According to LDA, MgAu$_{8}$ [I4/mmm] (remark: doubtful: it includes the strain energy of another functional's geometry) has a formation energy of -0.19 eV/atom.